Simulation summary

orthorhombic Zn5Se2Te3 (Imm2) by HSE12+SOC → calculated widest band gap in the vicinity of the Fermi level 2.018 eV, calculated E_LUMO − E_HOMO 2.018 eV
monoclinic nickel bismuth telluride Ni3Bi2Te2(001) surface (C2/m), film thickness 11.5 Å by PBEsol+DMFT → largest screened d-shell local moment in the paramagnetic phase 0.081 Bohr magnetons, largest instantaneous d-electron local moment 0.983 Bohr magnetons, mass enhancement m*/m 1.234
monoclinic Ag-Zn-Ga compound Ag4Zn2Ga5(001) surface (C2/m), film thickness 12.6 Å by DFT-r2SCAN → average distance from each atom to its closest neighbor 2.660 Å, slab thickness between the outermost nuclei 10.81 Å, separation of the closest pair of atoms 2.544 Å
cinnabar-type HgTe by LMBJ → calculated widest band gap in the vicinity of the Fermi level 0.680 eV, calculated E_LUMO − E_HOMO 0.680 eV; vs measured: HgTe (phase not stated): band gap 0.0 eV (zero-gap material)
Ru2Ir3Zn (P4/mmm), Mn substituting for Ru, 12.5% Mn by DFT-PBEsol → lattice parameter a 2.696 Å, lattice constant c 11.24 Å, avg. dopant–NN distance (12 neighbors) 2.659 Å, relative change in mean atomic volume -0.605 %
monoclinic tin sulfide Sn5S6(110) surface (C2/m), film thickness 11.8 Å by DFT-PBEsol (remark: doubtful: the cells may differ in a second way, such as a distortion that only some of them made, so their differences needn't come from the stated change) → calculated direct band gap 0.480 eV
tetragonal Ba-Rh compound Ba2Rh (P42/mnm) by DFT-PBEsol → DOS within ~0.2 eV of E_F 1.056 states/eV per atom
hexagonal Mo4InGeC2(11-20) surface (P-6m2), film thickness 6.2 Å by DFT-r2SCAN → DOS within ~0.2 eV of E_F 0.646 states/eV per atom
tetragonal Rb2K2OBr2 (I4/mmm) by DFT-HSE06 → lattice parameter a 5.217 Å, lattice constant c 17.42 Å, theoretical density 2.977 g/cm³, average distance from each atom to its closest neighbor 2.905 Å, separation of the closest pair of atoms 2.608 Å
Mo-Mn-Al compound MoMn2Al, (110)-oriented slab, thickness ≈ 8 Å, Sn substituted for the outermost Al by DFT-r2SCAN (remark: doubtful) → magnetic moment per atom 1.18 μ_B/atom
trigonal NbMo3Se6Te2 (P3m1) by DFT (LDA) → DOS within ~0.4 eV of E_F 0.256 states/eV per atom
ZrNb2Mo2 (Cmcm), (001) surface, 4.7 Å film by r²SCAN+rVV10 → calculated band-gap energy 0.00 eV
CdZn3S2Te2 (P3m1), neutral Cd vacancy, 32-atom cell, from the pure elements by optB88-vdW (remark: doubtful: it includes the strain energy of another functional's geometry) → formation energy E_f 2.58 eV
tetragonal Ga4PAs2Sb (P-4m2), N substituting for As, 1 of 8 replaced by DFT-HSE06 (remark: doubtful: it includes the strain energy of another functional's geometry) → energy of substitution 1.63 eV
tetragonal yttrium manganese ruthenium carbide YMnRuC2 (I-4m2), neutral Mn vacancy, 25-site supercell, all Δμ = 0 relative to the elemental phases by DFT-HSE06 (remark: doubtful: it includes the strain energy of another functional's geometry) → formation energy E_f 0.34 eV
infinite-layer SrCuO2, Mo substituting for Sr, 1 of 8 replaced by DFT-HSE06 (remark: doubtful: differences from other cells or methods may come from unequal k-meshes, smearings or other settings) → highest spin magnetic moment among all atomic sites 1.342 Bohr magnetons